DFT results

compound  space group  functional  net magnetic moment μ [μB/atom]
SrHfPd2  #123  DFT-r2SCAN  0.0